Computed values

B3LYP gives spinel Rh₂MgO₄ a computed smallest direct gap of 3.443 eV. r2SCAN+rVV10 predicts that Fe2P-type Pd₂Ge ((0001) biaxial strain, ε∥ = +3%, ε⊥ = 0) has a density of states within about 0.2 eV of the Fermi level of 0.224 states/eV per atom. PET-MAD-S 1.6 (machine-learned potential) gives Nb₂TaN₃ (#71) an energy of formation of -1.14 eV per atom. PBE0@PBE predicts that ordered In₀.₅Ga₀.₂₅Al₀.₂₅P (#82) ((100) biaxial strain, ε∥ = +2%, ε⊥ = 0) has a computed smallest direct gap of 2.591 eV. PBE0+D3(BJ)-ATM gives ordered Ba₀.₂₅Sr₀.₂₅Ca₀.₅TiO₃ (#139) ((001) biaxial strain, ε∥ = +3%, ε⊥ = 0) a computed smallest direct gap of 3.924 eV. PET-OMAD-S (machine-learned potential) predicts that zinc-blende InP (F-43m) (+2.4% shear strain between [110] and [001]) has an energy relative to the unstrained cell of 2.029 meV/atom and a shear stress of 1.045 GPa. TPSS predicts that ordered Mg₀.₅Zn₀.₅O (#8) ([010] axis strained by +2.4%, remaining dimensions unchanged) has a mean electron mass of 0.26 electron masses. GW (G0W0 from LDA) gives rutile TiO₂ (#136) a computed smallest direct gap of 3.164 eV. In experiments on it, the smallest direct gap is 3.2 eV (rutile).